At the RPBE level, In3Ga2P3As2 (Imm2) shows an average electron effective mass of 0.04 m_e.
At the PBEsol level, Ru3Sb (Pm-3m) shows an atomic volume of 14.9 Å³/atom.
According to r²SCAN+rVV10, GeBi2Se4 (R3m, rhombohedral) has a unit-cell edge length a of 4.072 Å and a cell parameter along the c axis of 39.90 Å.
According to LDA, Hf_Nb^{0} in HfTaNbC3 (P3m1, trigonal) (24-site supercell, all Δμ = 0 relative to the elemental phases) (remark: doubtful: it includes the strain energy of another functional's geometry) has a ΔEf of -1.03 eV.
At the LDA level, W3TeS5 (Cm, monoclinic) shows a hole effective mass (harmonic mean over directions) of 0.747 m_e.
At the r2SCAN level, ScAlN2 (P4/mmm, tetragonal) shows a mass per unit volume of 4.146 g/cm³, an average nearest-neighbor distance ⟨dNN⟩ of 2.153 Å, an avg. distance from Sc to its 6 NNs of 2.155 Å and an avg. distance from Al to its 6 NNs of 2.155 Å.
According to GFN1-xTB (tight binding), V_Si^{0} (site 2 of 11) in Si11C (Cm, monoclinic) (36 atoms per supercell) has an electronic DOS in a window of about ±0.4 eV centered on the Fermi energy of 0.195 states/eV per atom.
At the PBEsol level, FeCo (Pm-3m, cubic) shows a maximum spin magnetic moment on a single atom of 2.685 μB, an intraband plasma frequency ωp (isotropic average) of 6.352 eV and a ρ × λ (directional average) of 7.157 10⁻¹⁶ Ω m². Experiment gives it an ordered moment of 2.9 μB (for Fe).
According to r²SCAN+D3(BJ), CdI2-type MgI2 has a hole effective mass (harmonic mean over directions) of 0.757 m_e.
According to PW91, Y2Zr2O7 (Fd-3m, cubic) (remark: doubtful: it includes the strain energy of another functional's geometry) has a formation energy from the elements of -3.59 eV per atom. In experiments on Y2Zr2O7 (Fm-3m), the formation enthalpy is -985.18 kcal/mol, or -3.8838 eV/atom (298 K).
At the LDA level, Ru2Cl3Br3 (Amm2) (remark: doubtful) shows an electronic DOS in a window of about ±0.4 eV centered on the Fermi energy of 0.636 states/eV per atom.
According to MACE-MPA-0 (machine-learned potential), Ni3Zn2Al (P4/mmm, tetragonal) has an elastic constant C44 of 108.8 GPa.
At the r²SCAN+D4 level, the (100) surface of SrCu2O3 (Pmmn) (6.0 Å film) (remark: doubtful) shows an E_vac − EF of 3.95 eV.
At the PBE level, V_Se^{0} (6-fold site) in LiAsSe2 (C2/m, monoclinic) (32-site supercell, all Δμ = 0 relative to the elemental phases) (remark: doubtful: it includes the strain energy of another functional's geometry) shows a ΔEf of 0.82 eV.
According to PBEsol, zinc-blende GaP (F-43m) has a calculated largest Eg near the Fermi energy of 1.507 eV and a calculated energy separation between the highest filled and lowest empty states of 1.507 eV. Measurements on it find a band gap of 2.24 eV (p-type).
At the LDA level, Te substituting for Cl (site 4 of 4) in HfZrCl8 (P1) (1 in 24) shows a total spin moment ms of the cell of 1 μB and a maximum spin magnetic moment on a single atom of 0.347 μB.
At the SevenNet-0 (machine-learned potential) level, the (11-20) surface of InGaAsSb (R3m) (6.6 Å film) shows a surface energy σ of 0.39 J m⁻².
According to PBE, TaNbP4 (Cm, monoclinic) has a formation energy from the elements of -0.73 eV per atom.
At the optB88-vdW level, V_La^{0} in La4InSnGe4 (P4/m, tetragonal) (30 atoms per supercell) shows an electronic DOS in a window of about ±0.4 eV centered on the Fermi energy of 0.476 states/eV per atom.
At the r2SCAN level, the (11-20) surface of MgZnPI (P3m1) (8.5 Å film) shows an electron affinity χ of 3.73 eV.
At the PBEsol level, a (10-10) film of BaCl2 (about 14 Å thick, with F for the outermost Cl) shows a calculated band gap of 4.79 eV.
According to r2SCAN, the CdHfO3(11-20) surface (R3c, rhombohedral) (11.0 Å thick layer) has a surface energy σ of 1.37 J m⁻².
According to PBEsol, KMo2AgC2 (P-6m2, hexagonal) has a unit-cell edge length a of 3.108 Å, a cell parameter along the c axis of 10.81 Å, a mass per unit volume of 6.659 g/cm³, an average nearest-neighbor distance ⟨dNN⟩ of 2.295 Å and a minimum distance between any two atoms of 1.997 Å.
At the vdW-DF-C09 level, the PtPd2Hg(010) surface (C2/m, monoclinic) (7.3 Å thick layer) shows an E_vac − EF of 4.53 eV.
According to r2SCAN, the LuTaO4(010) surface (Pc, monoclinic) (5.0 Å thick layer) has a surface energy σ of 0.89 J m⁻².
At the PBE level, the (110) surface of B2 HfCo (Pm-3m) (11.2 Å film) (remark: doubtful) shows an electronic DOS in a window of about ±0.2 eV centered on the Fermi energy of 0.814 states/eV per atom, a maximum spin magnetic moment on a single atom of 0.010 μB and a spin polarization around the Fermi energy of 22.28 %.
At the r2SCAN level, the CrSi2(110) surface (I4/mmm, tetragonal) (13.1 Å thick layer) (remark: doubtful) shows an E_vac − EF of 4.17 eV. Measurements on CrSi2 (P6222) find a work function of 3.7 eV.
At the r2SCAN level, wurtzite MgTe (P63mc, hexagonal) shows a calculated smallest direct gap of 3.158 eV. When MgTe (P63mc) is measured, the band gap is 3.49 eV (β, wurtzite, direct).
At the PW91 level, GeSi2O6 (C2, monoclinic) shows a calculated largest Eg near the Fermi energy of 4.566 eV and a calculated energy separation between the highest filled and lowest empty states of 4.566 eV.
At the r2SCAN level, Li_Pt (site 2 of 3) in AgPt3Au2 (C2, monoclinic) (doped with 8.33% lithium) shows an electronic DOS in a window of about ±0.4 eV centered on the Fermi energy of 0.653 states/eV per atom.
At the r2SCAN level, the (110) surface of diamond cubic Si (Fd-3m) (17.4 Å film, hydrogen-capped) shows an electron affinity χ of 3.72 eV.
According to PBE, orthorhombic NiGe (Pnma, orthorhombic) has an electronic DOS in a window of about ±0.4 eV centered on the Fermi energy of 0.307 states/eV per atom.